DFT results

Q: What does r2SCAN give for Pd4AgAu5 (P4/mmm, No. 123)?
A: The elastic constant (C11) is 156 GPa, the elastic constant (C12) is 157 GPa, the elastic constant (C13) is 150 GPa, the elastic constant (C33) is 161 GPa, the elastic constant (C44) is 83.3 GPa and the elastic constant (C66) is 92.8 GPa.

Task: estimate the r²SCAN+rVV10 result for Pt2GeO6 (C2/m, No. 12).
Answer: volume 11 Å³ per atom

Task: estimate the r2SCAN result for Mn2Ir5GaB2 (P4/mbm).
Answer: sizes of spin moments (with spin-orbit coupling, Mn) 4.04 μB

Q: What does r²SCAN+rVV10 give for Na2MnGeSe4 (I-4, No. 82)?
A: The volume is 26 Å³ per atom.